Compound  Case  Theory  Remark  Zero-point energy correction to the barrier [eV]
N ingress at the Si-terminated (021) face of ZrSi2  axis convention c < a < b, Γ_N = 4.9 nm⁻² (3 atoms per cell), only the most weakly bound adatom moves, most stable surface site → most stable site 0–2.58 Å deep  rev-vdW-DF2  not checked against measurements; the highest saddle may be that of a move along the surface  -0.03